{"compound": "Heusler TiRu2Al", "method": "DFT-PBEsol", "formation energy [eV/atom]": -0.7}
{"compound": "monoclinic MgCdSn2O6", "space_group": "Cm", "system": "-3% [100] uniaxial strain, lateral dimensions fixed", "method": "DFT-r2SCAN", "electron effective mass [m_e]": 0.26}
{"compound": "AuScAsCl", "space_group": "P3m1", "system": "on the lattice of AuInAsCl", "method": "rev-vdW-DF2", "remark": "doubtful", "density of states within about 0.2 eV of the Fermi level [states/eV per atom]": 0.707, "mean Fermi velocity [10⁵ m/s]": 1.382}
{"compound": "FeB-type hafnium monosilicide", "system": "[100] axis strained uniaxially by -0.5%", "method": "DFT-PBE", "density of states within about 0.2 eV of the Fermi level [states/eV per atom]": 0.221, "energy relative to the unstrained cell [meV/atom]": 0.240, "uniaxial stress, positive in tension [GPa]": -0.910}
{"compound": "alpha-CsSnI3", "space_group": "Pm-3m", "system": "-1.6% uniaxial strain along [001]", "method": "DFT-r2SCAN", "density [g/cm³]": 4.370, "mean distance to the nearest neighbour [Å]": 3.356, "shortest distance from I to its first shell of neighbours [Å]": 3.071, "longest distance from I to its first shell of neighbours [Å]": 3.127, "mean transverse strain [%]": 0.186}
{"compound": "rhombohedral TiMo4", "space_group": "R-3m", "system": "pressure: 2 GPa", "method": "DFT-r2SCAN", "volume [Å³/atom]": 16}
{"compound": "hexagonal Ge3Hf3N8", "space_group": "P-6", "system": "-3% (0001) biaxial strain, out-of-plane dimension fixed", "method": "TPSS", "hole mass (harmonic mean over directions) [m_e]": 1.368}
{"compound": "Al2AsSb", "space_group": "R3m", "system": "+2% uniaxial strain along [11-20], other dimensions held", "method": "optB88-vdW", "energy relative to the unstrained cell [meV/atom]": 3.447, "uniaxial stress, positive in tension [GPa]": 2.014}